Simulation summary

La$_3$SbBiAs (space group C2/c), external pressure of 0.5 GPa
functional: DFT-PBEsol
computed E$_{gap}$: 0.00 eV

AlAg$_4$ (space group Immm)
functional: LDA (VWN)
computed E$_{gap}$: 0.00 eV

AlB$_2$N$_3$ (space group P3m1), +1% strain along the [11$\bar{2}$0] axis, no transverse cell relaxation
functional: DFT-PBEsol
computed E$_{gap}$: 2.83 eV

Al$_2$Ga$_2$N$_3$P (space group Cmm2)
functional: DFT-HSE06
computed E$_{gap}$: 0.90 eV

Mo5Pt (space group Cmmm)
functional: BEEF-vdW
computed E$_{gap}$: 0.00 eV

IrPtSi (space group F-43m)
functional: r2SCAN+SOC
computed E$_{gap}$: 0.00 eV

Au$_3$Ta (space group P4/mmm)
functional: DFT-HSE06
computed E$_{gap}$: 0.00 eV

chalcopyrite ZnGeSb$_2$
functional: revPBE0
computed E$_{gap}$: 1.00 eV